r2SCAN run on Ta2RhSi2 in P4/mbm finished: formation energy per atom = -0.63 eV/atom
r2SCAN run on NbZr2Zn3 in P4/mmm finished: formation energy per atom = -0.19 eV/atom
PBEsol run on Ti2PtPdSi2 in Pmn21 finished: formation energy per atom = -1.01 eV/atom
MACE-MPA-0 (machine-learned potential) run on Zr2Hf2CoIrSi4 in C222 finished: formation energy per atom = -0.67 eV/atom
vdW-DF-cx run on Rb3BiF6 in R3 finished: formation energy per atom = -2.91 eV/atom
r2SCAN+SOC run on Ti4CSb2N in P-3m1 finished: formation energy per atom = -0.98 eV/atom
PBEsol run on Pb4SSeTe2 in Pmm2 finished: formation energy per atom = -0.44 eV/atom
HSE06 run on MgHg2Pb2S5 in Imm2 finished: formation energy per atom = -0.53 eV/atom
LDA run on KLu2NbO6 in C2/m (remark: doubtful: it includes the strain energy of another functional's geometry) finished: formation energy per atom = -3.32 eV/atom
HSE06 run on HfTi3CN2 in Imm2 (remark: doubtful: it includes the strain energy of another functional's geometry) finished: formation energy per atom = -1.34 eV/atom
PBEsol run on MgVO3 in Cmcm finished: formation energy per atom = -2.57 eV/atom
LDA run on CaZr2TeO8 in Cmmm (remark: doubtful: it includes the strain energy of another functional's geometry) finished: formation energy per atom = -2.96 eV/atom
HSE06 run on Sn4GeS5 in R-3m (remark: doubtful: it includes the strain energy of another functional's geometry) finished: formation energy per atom = -0.26 eV/atom
PBEsol+D3(BJ) run on Li4HgP2 in R-3m finished: formation energy per atom = -0.52 eV/atom
PBEsol run on Ta4SbC2As in P-6m2 finished: formation energy per atom = -0.53 eV/atom
r2SCAN run on In2C3N6 in R-3c finished: formation energy per atom = -0.07 eV/atom